Computed values

aqueous equilibrium [Fe(CN)5(H2O)]³⁻ + CN⁻ ⇌ [Fe(CN)6]⁴⁻ + H2O, ligand, in any protonation state: cyanide by ωB97M-V/SMD//B3LYP-D4 with no outer waters (remark: this method missed its lab check; the method's mean absolute error on like measurements is 8.1 log units; a species may have a lower form) -> decadic logarithm of the complexation constant at 25 °C 9.0, ΔrG⦵(25 °C) -51.2 kJ/mol
the aqueous equilibrium [Ca(H2O)9]²⁺ + C2H4NO2⁻ ⇌ [Ca(C2H4NO2)(H2O)5]⁺ + 4 H2O, ligand, in any protonation state: glycinate by ωB97M-V/SMD//B3LYP-D4 with no outer waters (remark: this method missed its lab check; the method's mean absolute error on like measurements is 8.1 log units) -> decadic logarithm of the complexation constant at 25 °C 9.7, ΔrG⦵(25 °C) -55.6 kJ/mol
conversion of aqueous [Hg(H2O)6]²⁺ to [Hg(NO3)(H2O)5]⁺ by uptake of NO3⁻ and loss of H2O, ligand, in any protonation state: nitrate by ωB97M-V/SMD//B3LYP-D4 with 12 explicit outer waters (remark: this method missed its lab check; the method's mean absolute error on like measurements is 1.8 log units) -> decadic logarithm of the complexation constant at 25 °C 2.0, ΔrG⦵(25 °C) -11.2 kJ/mol
binding of the C6H4NO2⁻ anion to [Ni(H2O)6]²⁺ yielding [Ni(C6H4NO2)(H2O)4]⁺ + 2 H2O in water, ligand, in any protonation state: picolinate by r²SCAN-D4/SMD//B3LYP-D4 with no outer waters (remark: the same calculation in ωB97M-V/SMD missed its lab check; the method's mean absolute error on like measurements is 8.8 log units) -> decadic logarithm of the complexation constant at 25 °C 14.5
aqueous complexation reaction [Ga(C3H4N2)(H2O)5]3+ + C3H4N2 = [Ga(C3H4N2)2(H2O)4]3+ + H2O, ligand, in any protonation state: imidazole by r²SCAN-D4/SMD//B3LYP-D4 with no outer waters (remark: the same calculation in ωB97M-V/SMD missed its lab check; the method's mean absolute error on like measurements is 8.8 log units) -> decadic logarithm of the complexation constant at 25 °C 5.1
aqueous equilibrium [Ce(H2O)9]⁴⁺ + C2H4NO2⁻ ⇌ [Ce(C2H5NO2)(OH)(H2O)5]³⁺ + 3 H2O, ligand, in any protonation state: glycinate by r²SCAN-D4/SMD//B3LYP-D4 with no outer waters (remark: the same calculation in ωB97M-V/SMD missed its lab check; the method's mean absolute error on like measurements is 8.8 log units) -> decadic logarithm of the complexation constant at 25 °C 28.1
the aqueous equilibrium [In(H2O)6]³⁺ + CH4N2O ⇌ [In(CH4N2O)(H2O)5]³⁺ + H2O, ligand, in any protonation state: urea by PBE0-D3(BJ)/SMD//B3LYP-D4 with no outer waters (remark: the same calculation in ωB97M-V/SMD missed its lab check; the method's mean absolute error on like measurements is 8.8 log units) -> decadic logarithm of the complexation constant at 25 °C 2.2
the aqueous equilibrium [SbCl3(H2O)] + Cl⁻ ⇌ [SbCl4(H2O)]⁻ by r²SCAN-D4/SMD//B3LYP-D4 with no outer waters (remark: the same calculation in ωB97M-V/SMD missed its lab check; the method's mean absolute error on like measurements is 8.8 log units) -> decadic logarithm of the complexation constant at 25 °C 5.8
the aqueous equilibrium [Ni(H2O)6]²⁺ + C5H5N ⇌ [Ni(C5H5N)(H2O)5]²⁺ + H2O, ligand, in any protonation state: pyridine by r²SCAN-D4/SMD//B3LYP-D4 with no outer waters (remark: the same calculation in ωB97M-V/SMD missed its lab check; the method's mean absolute error on like measurements is 8.8 log units) -> decadic logarithm of the complexation constant at 25 °C 3.9
the aqueous equilibrium [Ru(C6H4O2)(H2O)4]⁺ + C6H4O2²⁻ ⇌ [Ru(C6H4O2)2(H2O)2]⁻ + 2 H2O, ligand, in any protonation state: catecholate by ωB97M-V/SMD//B3LYP-D4 with 12 explicit outer waters (remark: this method missed its lab check; the method's mean absolute error on like measurements is 1.8 log units) -> decadic logarithm of the complexation constant at 25 °C 20.6, ΔrG⦵(25 °C) -117.7 kJ/mol
the aqueous equilibrium [Zn(H2O)6]²⁺ + C6H4O2²⁻ ⇌ [Zn(C6H4O2)(H2O)4] + 2 H2O, ligand, in any protonation state: catecholate by ωB97M-V/SMD//B3LYP-D4 with 12 explicit outer waters (remark: this method missed its lab check; the method's mean absolute error on like measurements is 1.8 log units) -> decadic logarithm of the complexation constant at 25 °C 13.0, ΔrG⦵(25 °C) -74.4 kJ/mol
aqueous complexation reaction [In(H2O)6]3+ + C2H6O2 = [In(C2H6O2)(H2O)5]3+ + H2O, ligand, in any protonation state: ethylene glycol by ωB97M-V/SMD//B3LYP-D4 with no outer waters (remark: this method missed its lab check; the method's mean absolute error on like measurements is 8.1 log units) -> decadic logarithm of the complexation constant at 25 °C -0.5, ΔrG⦵(25 °C) 2.7 kJ/mol